Calculated properties

crystal & symmetry & case & method & remark & result \\
\hline
adsorbate-free InN(10$\bar{1}$0) & - & reaction N2H4(g) → NH2* + NH2* (dissociative adsorption; NH2 goes to the N atom and NH2 to the In atom) at two bonded surface atoms (bare In and bare N), 1.61 nm² slab cell & rev-vdW-DF2//r2SCAN+rVV10 & r2SCAN+rVV10 missed its lab check on barriers; a higher saddle may lie on the way & activation barrier relative to the adsorbed state 3.18 eV; E$_{TS}$ relative to separated reactants 1.44 eV; E$_{a}$,rev 3.42 eV \\
the gas-phase ligand exchange Co(tmeda)Cl2 + SiH2Cl2 → CoH(tmeda)Cl + SiHCl3 & - & tmeda: tetramethylethylenediamine & ωB97X-D3(BJ) & - & activation entropy relative to infinitely separated reactants at 298 K and 1 bar, quartet path -200.9 J/(mol K); ZPE contribution to the activation enthalpy ΔH‡ from separated reactants, quartet path 5.9 kJ mol⁻¹ \\
m-zirconia & - & $\mathrm{Cl_{O}}$–$\mathrm{Ca_{Zr}}$, defect charge -2, S = 1/2, O position (3 × Zr, d$_{avg}$ = 2.09 Å), ~C1 point symmetry & DD-PBE0 on HSE06 geometries & - & N↑ − N↓ summed over all Ca atoms 0.00 electrons; N↑ − N↓ summed over all Cl atoms 0.01 electrons; N↑ − N↓ summed over all O atoms 0.28 electrons; N↑ − N↓ summed over all Zr atoms 0.70 electrons \\
SrZrO$_{3}$ (perovskite, 8 f.u.) with H interstitial (×2) and Sr vacancy (×1) defects & - & stress-free Pm cell, most stable ordering found, pseudocubic frame with a ≤ b ≤ c, single-domain state at 0 K, strain held fixed & PBEsol & the same calculation in r2SCAN+rVV10 missed its lab check; the cell is polar, so this may be a frozen ferroelectric's response & average static dielectric constant 33.9; static dielectric constant ε$_{0}$ in the a direction 34.9; ε$_{b}$(0) 35.1; static permittivity ε$_{c}$ 31.7 \\
gas-phase reaction Mo(MeCp)(CO)2(NO) + SiH(OSiH3)3 → MoH(CO)2(NO) + Si(OSiH3)3(cyclo[C(CH3)CHCHCHCH]) & - & second reactant: a molecular model of a hydride; surface modeled: silica & transition-state theory with Eckart tunneling on r2SCAN-D4//ωB97X-D3(BJ) & not checked against measurements & log₁₀ of the rate coefficient in cm³ molecule⁻¹ s⁻¹ at 100 °C in the high-pressure limit -49.4; log₁₀ of the rate coefficient in cm³ molecule⁻¹ s⁻¹ at 200 °C in the high-pressure limit -41.8; log₁₀ of the rate coefficient in cm³ molecule⁻¹ s⁻¹ at 300 °C in the high-pressure limit -37.5; log₁₀ of the rate coefficient in cm³ molecule⁻¹ s⁻¹ at 400 °C in the high-pressure limit -34.4 \\
wurtzite AlN & P63mc & Li on Al's site next to Si on Al's site, charge 0, spin 1/2, about C1 symmetry, nucleus: Al with 4 N at 1.87 to 1.91 Å, 1.89 Å from the atom with the most spin, the higher in isotropic coupling's size of 2 such & PBEsol on HSE06 geometries & - & ²⁷Al C$_{Q}$ 4.79 MHz; N↑ − N↓ in the atom's Voronoi cell -0.001 electrons \\
amorphous In-Ga-Zn oxide (In:Ga:Zn = 1:1:2) & - & O atom (bonded to 2 In, 1 Ga and 1 Zn; to 2 In and 1 Ga without the defect; 3.66 Å from the defect) at an O vacancy holding one H (charge -1; as H on metal; the missing O was bonded to 1 In and 3 Zn; nearest metals Zn at 1.7 Å, In at 1.8 Å, Zn at 2.2 Å, Zn at 2.5 Å and Zn at 3.5 Å) & r2SCAN & such values missed their lab check; a learned potential made the glass; it may ionize in a larger cell; metals trap two of the electrons, and in HSE06 such forms are almost never as stable as charge +1 & NQCC C_Q for ¹⁷O 4.56 MHz; asymmetry parameter η of the electric field gradient tensor 0.73 \\
WC & P-6m2 & interstitial N, N takes a site of C and pushes that atom out, under 1 bar of N2, if no compound forms & RPBE on rescaled r2SCAN geometries & not checked against measurements & log10 of the equilibrium concentration of dissolved N in atoms per host atom at 100 °C -61.5; log10 of the equilibrium concentration of dissolved N in atoms per host atom at 400 °C -36.3; log10 of the equilibrium concentration of dissolved N in atoms per host atom at 800 °C -24.6 \\